{"compound": "hydroxylated monoclinic HfO2(-111), with 2.3 terminal OH and 2.3 bridging OH per nm²", "system": "reaction O-H* + HfCp(NMe2)3 → O-Hf(NMe2)3* + CpH (HfCp(NMe2)3 = (cyclopentadienyl)tris(dimethylamido)hafnium), 1.31 nm² cell", "method": "ωB97M-V//r2SCAN+rVV10", "remark": "r2SCAN+rVV10 missed its lab check on barriers; a lower path may exist", "activation barrier (from the adsorbed state) [eV]": 1.07, "transition-state energy (relative to the separated reactants) [eV]": -0.57}
{"compound": "clean TiN(100) surface", "system": "reaction [C11H19O2]* + Ru(tmm)(CO)3 → [C11H19O2]Ru(tmm)(CO)2* + CO (Ru(tmm)(CO)3 = tricarbonyl(trimethylenemethane)ruthenium) at a full inhibitor layer of 2,2,6,6-tetramethyl-3,5-heptanedione (enol) (bound by Hthd → C11H19O2* + ½ H2; 1.7 per nm²), less one molecule per cell,, 1.78 nm² cell, gas at 10 Pa", "method": "transition-state theory on optB88-vdW//r2SCAN+rVV10", "remark": "not checked against measurements; a lower path may exist; a structure isn't fully relaxed; from a constrained structure, not a true saddle; its electronic state is in doubt; the final products' energy is unknown; with estimated vibrations", "log10 of the net rate per site in s⁻¹, ignoring competing reactions (150 °C)": -33.5, "log10 of the net rate per site in s⁻¹, ignoring competing reactions (250 °C)": -27.0, "log10 of the net rate per site in s⁻¹, ignoring competing reactions (350 °C)": -23.1}
{"compound": "dried a-SiO2 substrate with strained Si exposed at the surface and free OH at 1.4 groups/nm²", "system": "reaction O-H* + Hf(NMe2)4 → O-Hf(NMe2)3* + HNMe2 (Hf(NMe2)4 = tetrakis(dimethylamido)hafnium) at a full inhibitor layer of aniline (bound by aniline → C6H6N* + H*; 1.4 per nm²), 1.45 nm² cell, gas at 10 Pa", "method": "transition-state theory on r2SCAN+rVV10", "remark": "not checked against measurements; from a constrained structure, not a true saddle; one patch of a glass that a learned potential made; the slab has a lower form; with estimated vibrations", "log10 of the net rate per site in s⁻¹, ignoring competing reactions (150 °C)": 4.0, "log10 of the net rate per site in s⁻¹, ignoring competing reactions (250 °C)": 4.0, "log10 of the net rate per site in s⁻¹, ignoring competing reactions (350 °C)": 3.4}